thermal ALD of Rh on Rh(111) from Rh(MeCp)(chd), then (CH3)2NNH2, doses: 10 Pa for 2 s then 100 Pa for 10 s, with 5 s purges, chd: 1,3-cyclohexadiene by a mean-field microkinetic model on optB88-vdW//rev-vdW-DF2 (worse than guessing on published processes) (remark: this model missed its lab check; the model has no sink for the precursor's carbon, so any that stays limits growth; self-limited growth, with solid C favoured) → net growth per cycle (GPC) of Rh at 400 °C 0.23 atoms/nm²
Rh(acac)3/SiH3CH3 thermal ALD process for RhSi on Si-terminated RhSi(011) (MnP structure, b < a < c), doses: 10 Pa for 2 s then 100 Pa for 10 s, with 5 s purges, acac: acetylacetonate by a mean-field microkinetic model on r2SCAN+rVV10//rev-vdW-DF2 (worse than guessing on published processes) (remark: this model missed its lab check; growth from the precursor alone may be false; the model has no sink for the precursor's carbon, so any that stays limits growth; no growth of RhSi, with solid SiO2 favoured; that may be false, as this functional puts deposition too far uphill) → net growth per cycle (GPC) of Rh at 300 °C 0.010 atoms/nm², net growth per cycle (GPC) of Si at 300 °C 0.014 atoms/nm²